According to DD-PBE0 on HSE06 geometries, the point defect Os_Ga in gallium nitride (charge +3, spin 1, about C3v symmetry, nucleus: Ga with 4 N at 1.94 to 1.96 Å, 4.55 Å from the atom with the most spin, mean of 3 alike) (remark: the isotropic part lacks core polarization) has an isotropic ⁶⁹Ga hyperfine coupling a of -1.46 MHz and an axial ⁶⁹Ga hyperfine coupling b (A∥ = a + 2b) of -0.16 MHz.